With HSE06 on r2SCAN+rVV10 geometries, we obtain for Zn-doped polar orthorhombic ZrO$_2$ (Pca2₁) with Zn on 3.12% of cation sites and charge-compensating vacancies on 1.56% of O sites ((001) epitaxial film, biaxial strain of -2%, alloy modelled by one Zr$_{31}$ZnO$_{63}$ SQS, spatially uniform switching where the spacer layers turn polar and the polar layers turn into spacers) a calculated band gap E$_g$ (at the transition state) of 5.22 eV.